Simulation summary

r2SCAN meta-GGA predicts that MgCdZnS3 (space group P3m1) has an electron effective mass of 0.21 electron masses.
TM gives Sn2BeMgAs4 (space group I-4) (remark: doubtful) an electron effective mass of 0.09 electron masses.
mBJ gives HfAg3NaS4 (space group P-43m) an electron effective mass of 0.44 electron masses.
r2SCAN+D3(BJ) predicts that ordered In0.25Ga0.25Al0.5Sb (space group Cm) has an electron effective mass of 0.08 electron masses.
r2SCAN meta-GGA predicts that MgHgS2 (space group Pmc21) has an electron effective mass of 0.20 electron masses.
HSE06 hybrid DFT predicts that BiLi2Cs (space group Pmmn) has an electron effective mass of 0.16 electron masses.
revTPSS predicts that PdCaH6 (space group R-3m) has an electron effective mass of 0.35 electron masses.
r2SCAN+rVV10 gives In3Al4P3As4 (space group R3m) an electron effective mass of 0.36 electron masses.
r2SCAN meta-GGA gives Sr5BaSe2Te4 (space group C2/m) (remark: doubtful) an electron effective mass of 0.39 electron masses.
DFT (PBEsol) predicts that Ca4SOF4 (space group C2/m) (remark: doubtful) has an electron effective mass of 0.50 electron masses.
SOGGA predicts that TlRbO2 (space group R3m) has an electron effective mass of 0.28 electron masses.
DFT (PBEsol) predicts that CdRb2O2 (space group I4/mmm) has an electron effective mass of 0.64 electron masses.